Computed values

Calculations on Cs2Se3Zr [Cmcm, No. 63] with MACE-MPA-0+D3(BJ) (machine-learned potential) yield a lowest zone-center optical phonon frequency (negative if imaginary) of 23.52 cm-1. Calculations on eta-AuSn4 [Ccce, No. 68] (+1.6% biaxial strain in the (010) plane) with DFT-LDA yield an electronic density of states near the Fermi level (within about 0.2 eV) of 0.472 states/eV per atom.